DFT results

1. CdTlF3 [Pnma]: r2SCAN+rVV10 density 7.74 g/cc, E_hull (compound itself excluded from the hull) 30 meV atom⁻¹, cohesive energy (E_coh) 3.52 eV per atom; vs observed: CdTlF3 (perovskite (cubic), Pm-3m): density 7.309 g/cm³ (298 K, X-ray)
2. Li2PdAs2 [P21/c]: r²SCAN density 5.24 g/cc, E_hull (compound itself excluded from the hull) -52 meV atom⁻¹, cohesive energy (E_coh) 3.26 eV per atom